First-principles data

[PBEsol] SnNbGe₂ (tin niobium germanide) (space group Pmc2₁, no. 26): Θ_D (elastic) = 314.0 K